Calculated properties

## BaRu2Ge2 (Fddd), electrons
r2SCAN with spin–orbit coupling results
remark: The undoped crystal's own electrons and holes change the coefficient by 10 μV/K or more up to 10²¹ per cm³ at 300 K, up to 10²¹ at 600 K and up to 10²¹ at 900 K, and the second set's often at heavier doping and lower temperature too. Those values, of which some even have their sign reversed, hang on the overlap, and on giving electrons and holes the same relaxation time. HSE06 gives these bands no gap
Seebeck coefficient α for a doping density of 1e+18/cm³ at 900 K: 17 μV K⁻¹
Seebeck coefficient α for a doping density of 1e+19/cm³ at 900 K: 17 μV K⁻¹
Seebeck coefficient α for a doping density of 1e+20/cm³ at 900 K: 14 μV K⁻¹
Seebeck coefficient α for a doping density of 1e+21/cm³ at 900 K: -21 μV K⁻¹

## trigonal BiO6RhTi (P312, trigonal)
DFT-r2SCAN results
bismuth phonon band centre: 117 1/cm
rhodium phonon band centre: 246 1/cm
titanium phonon band centre: 239 1/cm
oxygen phonon band centre: 412 1/cm

## ZnIn2Te3Se (P1)
DFT-r2SCAN results
powder SHG coefficient: 70.4 pm/V
maximum SHG coefficient d for parallel pump and harmonic polarizations: 112 pm/V
Miller's ratio: 0.177 pm/V

## tetragonal O6SnTiZr (P4_2nm, tetragonal)
DFT-r2SCAN results
maximum squared thickness-shear coupling factor: 0.1 %
max. e31,f (clamped film): 0.48 C m⁻²
maximum piezoelectric energy-harvesting figure of merit (FOM): 0.77 GPa